Computed values

PET-MAD-S 1.6 (machine-learned potential) run on Hf2RuN3 (space group Immm) finished: frequency of the lowest Γ-point optical mode (negative values denote imaginary frequencies) = -131.5 cm-1
HSE06 hybrid DFT run on AlZn3 (space group R-3m), +3% (0001) biaxial strain, out-of-plane dimension fixed (remark: doubtful: it relaxed to a cell whose proportions differ from the given one's by over 8%) finished: frequency of the lowest Γ-point optical mode (negative values denote imaginary frequencies) = 60.23 cm-1
SevenNet-0 (machine-learned potential) run on Mo4VRu (space group P4/mmm) finished: modulus of rigidity (Hill average) = 25.66 GPa, Hill Young's modulus E_H = 74.42 GPa, C11 = 298.0 GPa, C12 = 223.0 GPa, C13 = 224.9 GPa, C33 = 301.0 GPa
HSE06 hybrid DFT run on RbF2 (space group I4/mmm), +3% uniaxial strain along [100] finished: frequency of the lowest Γ-point optical mode (negative values denote imaginary frequencies) = -31.73 cm-1